First-principles data

CO adsorbed on amorphous SiO<sub>2</sub> (OSiMe3: 2.1 nm⁻², OH: 2.1 nm⁻²), undissociated, 0.69 molecules/nm²
functional: r2SCAN+rVV10
remark: one small patch, and a learned potential made the glass; the surface is metastable, as it has a lower form; at best metastable, as a reacted form is lower in r2SCAN+rVV10
q<sub>ads</sub> (Bader, net): 0.00 e
adsorbate-induced shift of the vacuum level: 0.01 eV

MoSi2 (space group I4/mmm), free-standing 1.65 nm diameter [100] nanowire, 51 atoms per repeat, as Mo17Si34
functional: r2SCAN
remark: this method missed its lab check on elements' work functions; magnetic here, unlike the bulk, perhaps spuriously
work function Φ: 4.55 eV

an O vacancy in amorphous In-Ga-Zn oxide (In:Ga:Zn = 10:1:1), mean over O sites bonded to 2 In + 1 Ga + 1 Zn
functional: r2SCAN
remark: a learned potential made the glass; not checked against measurements
ΔE relative to the O-site average, q = +2: 0.30 eV

unimolecular decomposition of the free VH cation to H + V⁺
functional: ωB97M-V//ωB97X-D3(BJ)
remark: not checked against measurements
0 K dissociation energy: 2.18 eV

H<sub>2</sub>O precursor or reactant on a fluorinated monoclinic HfO<sub>2</sub>(-111) surface with 18.3 fluorine atoms per nm², undissociated, 0.76 molecules/nm²
functional: r2SCAN+rVV10
remark: the surface is metastable, as it has a lower form; a bond of the surface opens
q<sub>ads</sub> (Bader, net): 0.07 e
adsorbate-induced shift of the vacuum level: -0.34 eV

aqueous conversion of [Cu(SO4)2(H2O)4]²⁻ (octahedral, doublet, ligand bound by 2 sulfuryl O) to [Cu(SO4)2(H2O)3]²⁻ (square pyramidal, doublet, ligand bound by 2 sulfuryl O), balanced by liquid water; ligand, in any protonation state: sulfate
functional: LC-ωPBE-D3(BJ)/SMD//B3LYP-D4 with no outer waters
remark: not checked against measurements
ΔG⦵ at 25 °C: -11.0 kJ/mol

amorphous InGaZnO<sub>4</sub> (a-InGaZnO<sub>4</sub>), In atom (bonded to 6 O; to 5 O without the defect; 2.60 Å from the defect) at interstitial H (charge +1; as a hydroxyl; nearest metals In at 2.6 Å, In at 2.6 Å, In at 2.8 Å, Ga at 3.3 Å and In at 3.3 Å)
functional: r2SCAN
remark: not checked against measurements; a learned potential made the glass; without the cell's charged background, about 0.2 eV higher per unit of positive charge; with the core hole its sign may differ
ΔE<sub>B</sub>(In 1s, initial state) with respect to the pristine-film In average: 0.67 eV
In 1s BE shift (initial state only, same atom, defective minus pristine): 0.41 eV

SiClF<sub>2</sub>(ads) → SiF<sub>2</sub>(ads) + Cl(ads) on Si-terminated RhSi(011) (MnP type, axes b < a < c)
functional: harmonic transition-state theory on RPBE//rev-vdW-DF2
remark: no saddle was found on the path
lg(k<sub>fwd</sub>/s⁻¹) at 200 °C: 13.0
lg(k<sub>fwd</sub>/s⁻¹) at 300 °C: 13.1
lg(k<sub>fwd</sub>/s⁻¹) at 400 °C: 13.1
base-10 logarithm of the per-site reverse rate constant in s⁻¹ at 300 °C and unit coverages: 8.3